First-principles data

ScAl₅WO₁₂ in P1, no. 1
functional: PBEsol
remark: doubtful
orientationally averaged effective hole mass (harmonic average): 1.411 m_e